First-principles data

[r²SCAN] monoclinic Ti4Ir2Pd3 (C2/m), 193Ir Mössbauer parameters: δ(Ir) relative to metallic Ir = 1.64 mm/s
[r²SCAN] tetragonal IrPd2Zn4 (I4/mmm), 193Ir Mössbauer parameters: δ(Ir) relative to metallic Ir = -0.64 mm/s
[r²SCAN] orthorhombic VRhIr (Cmcm), 193Ir Mössbauer parameters: δ(Ir) relative to metallic Ir = 1.16 mm/s
[r²SCAN] monoclinic Ba6IrIn2 (P2_1/c), 193Ir Mössbauer parameters: δ(Ir) relative to metallic Ir = 3.40 mm/s
[r²SCAN] cubic LaIrGe (P2_13), 193Ir Mössbauer parameters: δ(Ir) relative to metallic Ir = 1.22 mm/s
[r²SCAN] orthorhombic Ba2IrPtAl4 (Amm2), 193Ir Mössbauer parameters: δ(Ir) relative to metallic Ir = 1.08 mm/s
[r²SCAN] orthorhombic UIr (Cmcm), 193Ir Mössbauer parameters: δ(Ir) relative to metallic Ir = 2.94 mm/s
[r²SCAN] tetragonal La2IrPtZn (P4/nmm), 193Ir Mössbauer parameters: δ(Ir) relative to metallic Ir = 3.53 mm/s
[r²SCAN] monoclinic Rh6Ir2Pt (C2/m), 193Ir Mössbauer parameters: δ(Ir) relative to metallic Ir = 0.58 mm/s
[r2SCAN+rVV10] monoclinic IrSbS4 (C2/m), 193Ir Mössbauer parameters: δ(Ir) relative to metallic Ir = -0.64 mm/s
[r²SCAN] MnIrAl2 (I4/mmm), 193Ir Mössbauer spectrum: δ(Ir) relative to metallic Ir = 0.29 mm/s
[r²SCAN] trigonal Cs2NaIrH6 (P-3m1), 193Ir Mössbauer parameters: δ(Ir) relative to metallic Ir = 0.12 mm/s
[r²SCAN] Sc2IrPtIn4 (Amm2), 193Ir Mössbauer spectrum: δ(Ir) relative to metallic Ir = 0.35 mm/s
[r²SCAN] hexagonal Y3IrAg2In3 (P-62m), 193Ir Mössbauer parameters: δ(Ir) relative to metallic Ir = 0.43 mm/s
[r²SCAN] rhombohedral BaIrCu2 (R-3m), 193Ir Mössbauer parameters: δ(Ir) relative to metallic Ir = 0.77 mm/s
[r²SCAN] orthorhombic CrNi14Ir (Amm2), 193Ir Mössbauer parameters: δ(Ir) relative to metallic Ir = 1.50 mm/s
[r²SCAN] tetragonal Ca2Ni3IrP4 (P-4m2), 193Ir Mössbauer parameters: δ(Ir) relative to metallic Ir = -0.27 mm/s
[r²SCAN] orthorhombic Zr2IrSi2 (Immm), 193Ir Mössbauer parameters: δ(Ir) relative to metallic Ir = 0.39 mm/s
[r²SCAN] Y2Rh3IrGa4 (P-4m2), 193Ir Mössbauer spectrum: δ(Ir) relative to metallic Ir = 0.13 mm/s
[r²SCAN] monoclinic Ba3Ir2Ga4 (C2/m), 193Ir Mössbauer parameters: δ(Ir) relative to metallic Ir = 0.36 mm/s
[r2SCAN+rVV10] trigonal CeIrI (P-3m1), 193Ir Mössbauer parameters: δ(Ir) relative to metallic Ir = 2.32 mm/s
[r²SCAN] cubic Sr3Ir4Ga4 (I-43m), 193Ir Mössbauer parameters: δ(Ir) relative to metallic Ir = 0.01 mm/s
[r²SCAN] CoIr2 (P-3m1), 193Ir Mössbauer spectrum: δ(Ir) relative to metallic Ir = 0.42 mm/s
[r²SCAN] Zr6IrAs2 (P-62m), 193Ir Mössbauer spectrum: δ(Ir) relative to metallic Ir = 2.82 mm/s